Simulation summary

wurtzite AlN alloyed with Ti at 4.17% of the metal sites and C at 4.17% of the non-metal sites, σ = 0, monodomain, single SQS configuration, Al46Ti2C2N46; DFT (LDA) (remark: the same calculation in r2SCAN+rVV10 missed its lab check); piezoelectric tensor component d33: 6.7 pm/V; piezoelectric tensor component d31: -2.7 pm/V; piezoelectric tensor component d15: -2.8 pm/V; d33,f piezo coefficient of a clamped thin film (c-axis direction): 4.91 pm/V
oxygen-deficient Al-doped rutile TiO2 (2 Ti-site Al and 1 O vacancy in 8 f.u.), monodomain (110) epilayer, -2% biaxial strain, most stable arrangement identified, sp. gr. Cm, ideal rutile crystal axes a ≤ b, constant-strain conditions at 0 K; DFT-PBEsol (remark: the same calculation in r2SCAN+rVV10 missed its lab check; undoped rutile TiO2 comes out much too soft); large-signal εr (E ⊥ film plane, ±1 MV/cm): 22.5; out-of-plane polarization change ΔP⊥ under a field of 1 MV/cm applied in the stiffer sense: 1.86 μC/cm²; stored energy density U (E = 1 MV/cm, out of plane, stiffer polarity): 0.92 J/cm³
In4AsP3 (P-43m), interstitial Mg, an ordered alloy, in the growth that favours it most, with chemical potentials relative to the elements of -0.88 eV for Mg; r²SCAN+rVV10 with HSE06 band edges (remark: a lower state may be missing; not checked against measurements); ΔEf(q = +2) with the Fermi energy at the VBM: -0.31 eV; defect formation energy E^f for a mid-gap Fermi level: 0.83 eV
gas-phase reaction ZnH(NHtBu) → Zn + tBuNH2; ωB97M(2)//PBE0-D3(BJ) (remark: not checked against measurements); Δ‡H at 298 K (one step): 272.6 kJ/mol
(11-20)-cut slab of B4 (wurtzite, P63mc) AlN with 8 cationic layers and vacuum on both sides, uncovered surfaces; r²SCAN+rVV10 (remark: the same calculation in HSE06 missed its lab check; the k-mesh can miss a band edge); ionisation energy from the bulk band edge (mean of both faces): 6.25 eV
bare Ni(111), ordered monolayer of the thiol C4H10S (R-SH → RS* + ½ H2, R = butyl), 3.85 molecules per nm², 1 per cell; optB88-vdW on rev-vdW-DF2 geometries (remark: not checked against measurements; noisy by about 0.05 eV); Φ_bare: 5.39 eV
Si(100)-(2×1), with one H on each dimer atom, gain peak (mostly the umbrella of CH3 bonded to Si) in the infrared difference spectrum (after less before, reacting groups only, field normal to the surface, 20 cm-1 line width) of the step Si-H* + SiMe3(NMe2) → Si-SiMe3* + HNMe2, 1.2 nm² cell; r²SCAN+rVV10 (remark: not checked against measurements; this method's intensities are noisy on Si and Ge, and weak ones by twofold or more; the product may have lower forms); integrated absorption intensity A gained per cell, as for one IR line of equal height: 5.8 km/mol
V_O + S near the interface of a-Al2O3 on a-InGaZn4O7, in the amorphous Al2O3, 0.1 Å away from interface 1; HISS (remark: one site in one model; a metastable level in HSE06; the glass itself may hold the carrier; the defect moves or rebonds away from this site; its depth differs with its charge; the same calculation in HSE06 missed its lab check); thermodynamic charge-state transition energy (+3/+2) measured from the valence band top of amorphous InGaZn4O7: 0.57 eV; thermodynamic charge-state transition energy (+2/+1) measured from the valence band top of amorphous InGaZn4O7: 2.73 eV
reaction Mo((CH3)3CN)2(N(CH3)2)2* + H* → Mo((CH3)3CN)2(N(CH3)2)* + HN(CH3)2* on Mo(321); harmonic transition-state theory on optB88-vdW//rev-vdW-DF2 (remark: the same calculation in rev-vdW-DF2 missed its lab check on barriers; only an estimate, as no saddle converged); lg(kf/s⁻¹) at 200 °C, site-normalised, unit coverages: -5.6; lg(kf/s⁻¹) at 300 °C, site-normalised, unit coverages: -2.5; lg(kf/s⁻¹) at 400 °C, site-normalised, unit coverages: -0.4; log10 of the reverse reaction rate per site in s⁻¹ at unit coverages and 300 °C: -13.6
surface reaction RuCl4(ads) + AlH2(ads) → AlH2Cl(ads) + RuCl3(ads) on Ru(0001); harmonic transition-state theory on optB88-vdW//rev-vdW-DF2 (remark: the same calculation in rev-vdW-DF2 missed its lab check on barriers; further bonds break past the saddle); lg(kf/s⁻¹) at 200 °C, site-normalised, unit coverages: 9.0; lg(kf/s⁻¹) at 300 °C, site-normalised, unit coverages: 9.7; lg(kf/s⁻¹) at 400 °C, site-normalised, unit coverages: 10.3; log10 of the reverse reaction rate per site in s⁻¹ at unit coverages and 300 °C: 5.1
amorphous Al2O3 on β-Ga2O3(-201), O atom (bonded to 3 Ga at 1.78 to 1.94 Å; 2.9 Å from the defect's centre; 1.3 Å into the β-Ga2O3 from the interface) at an O vacancy with added F (charge +1; 1.1 Å into the β-Ga2O3 from the interface) in a stack; HSE06 ΔSCF (remark: atoms' shifts narrowly missed their lab check; one small model of the interface; the glass has partly ordered); core-level O 1s binding-energy shift (relative to the mean line inside the β-Ga2O3 without the defect): 0.51 eV
a-InGaZnO4 model prepared by cooling at 3 K/ps, Zn atom (bonded to 5 O; 2.66 Å from the defect) at interstitial H (charge +1; as a hydroxyl; nearest metals Zn at 2.3 Å, Ga at 2.4 Å, Zn at 2.4 Å, In at 2.6 Å and Zn at 2.7 Å); HSE06 on r²SCAN geometries (remark: such values missed their lab check; a learned potential made the glass); ⁶⁷Zn quadrupole coupling C_Q (eQV_zz/h): -15.8 MHz
W in place of one Si atom 2.1 Å below the Ru/Si-terminated CsCl-type RuSi(110) surface; RPBE on rescaled rev-vdW-DF2 geometries (remark: the same calculation in rev-vdW-DF2 missed its lab check on pure metals); substitution energy of W for Si relative to bulk W and bulk Si: 1.53 eV; E_seg (vs. equivalent site 4.2 Å deep, negative when this site is preferred): -0.55 eV
O vacancy near the nitrided SiO2/4H-SiC interface (polar faces), 4.3 Å into the amorphous SiO2 film, measured from interface 2 (C-polar (000-1) surface of 4H-SiC in contact with nitrided SiO2), site with 2-fold coordination to Si; hybrid DFT (HSE06) (remark: one site in one model; a metastable level; not converged with the cell's size; this method missed its lab check); thermodynamic transition level ε(+2/+1) relative to the 4H-SiC valence band maximum: 1.00 eV; E_CBM − ε(+2/+1) in 4H-SiC: 2.14 eV; thermodynamic charge-state transition energy (+2/+1) measured from the valence band top of amorphous SiO2: 3.31 eV; Ec − E(+2/+1), amorphous SiO2: 4.17 eV
(0001)-oriented wurtzite-phase ZnO, surface-hydroxylated to 5.6 bridging OH groups/nm², Cl atom (in Cl3Zr; bonded to Zr) of the adsorbed product of the step O-H* + ZrCl4 → O-ZrCl3* + HCl, coverage 0.92 × 10¹⁴ cm⁻²; r²SCAN ΔSCF on r²SCAN+rVV10 geometries (remark: not checked against measurements; the slab has an unscreened polarization field; the product may have lower forms); Cl 2p3/2 binding energy shift relative to Cl bonded to Zr in gas-phase ZrCl4: -4.18 eV; Cl 2p3/2 initial-state shift vs. Zr-bound Cl in ZrCl4(g): -3.27 eV; Cl 2p3/2 BE shift due to final-state effects, referenced to Cl bound to Zr in ZrCl4 vapor: -0.91 eV
2D heterojunction of monolayer BN and polar α-In2Se3-structured monolayer Ga2Se3, √7×√7 on √3×√3 cells, rotated by 11°, the polar layer strained to fit, the polar layer's dipole away from BN, which lies on its sixfold side; optB86b-vdW (remark: not checked against measurements); interlayer binding energy: 18.44 meV/Å²; van der Waals gap (distance between facing atomic planes): 3.430 Å; electrostatic potential difference (top vacuum minus bottom vacuum): -0.880 V
gas-phase reaction YCp2(NEtMe) → YCp2 + NEtMe; r²SCAN-D4//PBE0-D3(BJ) (remark: not checked against measurements); bond-breaking enthalpy at 298 K: 328.1 kJ/mol
amorphous mixed oxide of indium, gallium and zinc in the atomic proportions 5:1:6, O atom (neighbours Ga at 2.02 Å (which has 4 O), Zn at 2.03 Å (4 O), In at 2.14 Å (5 O), In at 2.15 Å (5 O); 2.39 Å from the defect) at an O vacancy (charge 0; the missing O was bonded to 1 In, 1 Ga and 2 Zn; nearest metals Ga at 1.7 Å, In at 1.8 Å, Zn at 1.9 Å, Zn at 2.8 Å and Zn at 2.9 Å), broadened by 1 eV, energy scale aligned to the experimental peak of ZnO; r²SCAN with a full core hole (remark: not checked against measurements; a learned potential made the glass); σ_peak (O K-edge absorption, 1st of 3 peaks): 1.20 Mb; oxygen K-edge photoabsorption cross section at peak 2 of 3: 0.71 Mb; O K-edge absorption cross section at the 3rd of 3 peaks: 0.39 Mb
SiH3OCH(CH3)2 adsorbed on the Si-terminated C54 TiSi2(111) surface; RPBE//rev-vdW-DF2 (remark: the same calculation in rev-vdW-DF2 missed its lab check); adsorption energy (negative values indicate binding): 0.22 eV; formation energy relative to CH4(g), H2O(g), SiH4(g) and H2(g): 2.33 eV
reaction Rh(C2H4)2(Cp)* + O* → Rh(C2H4)2* + cyclo[CH(O)CHCHCHCH]* on Rh(111); r²SCAN+rVV10//rev-vdW-DF2 (remark: this method puts whole depositions too far uphill; the slab's lower magnetic state isn't used); ΔE of reaction with adsorbates at infinite separation: -1.00 eV
baddeleyite-type hafnia, carbon substitutional on hafnium (CHf), net charge -4, off-centre C in the optimised geometry, akin to an interstitial with an adjacent vacancy; hybrid DFT (HSE06); 2nd shortest C–Hf distance, counting neighbors of C and of its unrelaxed position: 2.21 Å; C–Hf stretching force constant for the 2nd nearest Hf atom among the neighbors of C and of its initial site: 10.1 eV/Å²; C–O distance for the 3rd nearest O atom among the neighbors of C and of its initial site: 2.93 Å; longitudinal spring constant between carbon and its 3rd nearest oxygen atom among the neighbors of its relaxed and initial positions: 1.8 eV/Å²; interatomic distance between C and the 4th nearest of the oxygen atoms neighboring it or its starting position: 3.19 Å; C–O stretching force constant for the 4th nearest O among the neighbors of C and of its initial site: -0.7 eV/Å²
amorphous SiO2 with 4.1 OH per nm², reaction O-H* + Ru(PhEt)(Et-chd) → O-Ru(PhEt)(Et-chd·H)* (Ru(PhEt)(Et-chd) = (1-ethyl-1,4-cyclohexadiene)(ethylbenzene)ruthenium) at a full inhibitor layer of (dimethylamino)trimethylsilane (bound by SiMe3(NMe2) + H* → SiC3H9* + C2H7N; 2.8 per nm²), 1.45 nm² cell, gas at 10 Pa; transition-state theory on rev-vdW-DF2//r²SCAN+rVV10 (remark: not checked against measurements; a higher saddle may lie on the way; a spectator ligand has slipped on or left its metal; an unconfirmed saddle; crowded by its periodic images; one patch of a glass that a learned potential made; the slab has a lower form; with estimated vibrations); Arrhenius activation energy of the reaction from the adsorbed state at 250 °C: 3.90 eV; log10(k/s⁻¹) from the adsorbed state at 250 °C: -24.5; log10(forward TOF / s⁻¹) at 250 °C, without the back reaction: -34.9
one Pd atom on free-standing monolayer 1H-MoS2 with two neighbouring empty S columns, where it lands, in a periodic sheet of 77 atoms; r²SCAN+rVV10; highest occupied level relative to vacuum on the atom side: -5.83 eV; ε_LUMO relative to E_vac on the atom's side: -5.06 eV
a regular Si-Si bond near the interface of SiO2 on Si(001), 0.2 Å into the amorphous SiO2 from interface 2, total charge 0, reaction: Si-Si + HCl → Si-Cl + H-Si; hybrid DFT (HSE06) (remark: one path at one site in one model; an end point may not be fully relaxed; the path dips below its end; not checked against measurements); EFS − E(site⁰) − E(HCl, gas): 2.23 eV
adsorbed NH2 on the Ni/Si-terminated (111) surface of NiSi, 1.16 nm² surface supercell; rev-vdW-DF2 (remark: the surface itself rearranges); work function Φ at 12.1 nm⁻²: 2.73 eV; Bader net charge per adsorbed species (mean) at 12.1/nm²: -0.75 e
alpha-ThSi2-type lanthanum disilicide, (111)-oriented single crystal, current direction [1-10], completely diffuse boundary scattering at the surfaces; r²SCAN + a Boltzmann size-effect model (remark: not checked against measurements; its bulk resistivity comes from a calculation that missed its lab check); square-wire resistivity at 295 K and 5 nm linewidth: 51.6 μΩ·cm; square-wire resistivity at 295 K and 10 nm linewidth: 36.3 μΩ·cm; square-wire resistivity at 295 K and 20 nm linewidth: 28.8 μΩ·cm
lithium niobate (R3c, no. 161), LiNbO3-type crystal, [10-10] tensile test, cell otherwise free to relax; DFT (r2SCAN); true tensile stress at 1% strain: 1.70 GPa; true tensile stress at 2.5% strain: 4.01 GPa; true tensile stress at 5% strain: 7.18 GPa; true tensile stress at 7.5% strain: 9.40 GPa; true tensile stress at 8.8% strain: 9.91 GPa; true tensile stress at 10% strain: 9.72 GPa
a free-standing (101) film of 6 cation layers cut from tetragonal (P42/nmc) Hf0.5Zr0.5O2, indexed on a 3.6 × 3.6 × 5.2 Å cell, Hf and Zr in alternate planes, bare, doped with 1 La for Hf and 1 interstitial H per 45 Å² cell, dopants in the second cation layer; one-shot HSE06 on r²SCAN+rVV10 orbitals and geometries (remark: not checked against measurements; the doped film is only metastable); energy of solution of hexagonal La2O3 with uptake of H2O and formation of monoclinic HfO2: -0.235 eV per La
wurtzite gallium nitride, nitrogen–gallium divacancy (VN–VGa), charge +2, spin 1, about Cs symmetry, nucleus: N with 3 Ga at 1.92 to 1.93 Å, with the most spin, mean of 2 alike; hybrid DFT (HSE06); principal component of A(¹⁴N) with the smallest absolute value: -0.52 MHz; nitrogen-14 hyperfine interaction tensor eigenvalue with the middle absolute value: -0.67 MHz; largest-magnitude principal value of the ¹⁴N hyperfine tensor: 55.8 MHz; core polarisation term of the ¹⁴N isotropic HFCC: -19.2 MHz
gas-phase ion-pair formation e⁻ + Ru(allyl)Br(CO)3 → Ru(allyl)(CO)3⁺ + Br⁻ + e⁻; B2GP-PLYP-D3(BJ)//ωB97X-D3(BJ) (remark: not checked against measurements); thermodynamic threshold energy at 0 K: 6.64 eV
α-aluminum oxide, vacancy–silicon defect pair (VO–SiAl), charge 0, spin 1/2, about C1 symmetry, nucleus: Al with 5 O at 1.85 to 2.00 Å, 3.48 Å from the atom with the most spin; hybrid DFT (HSE06) (remark: this charge is never the stable one); ²⁷Al CQ: -3.07 MHz; quadrupole asymmetry parameter: 0.72; Voronoi spin population of the atom: 0.164 electrons; atomic s spin population ρs (PAW sphere): 0.028 electrons; l = 1 component of the spin population in the atom's PAW sphere: 0.034 electrons; Nd↑ − Nd↓ in the atom's PAW sphere: 0.012 electrons
gaseous PH2(vinyl), name: vinylphosphine; ωB97X-D3(BJ); r(P-H) (center to ligand): 1.418 Å; r(P-C) (center to ligand): 1.825 Å; angle subtended at P by C and H: 98 degrees; H–P–H angle: 93 degrees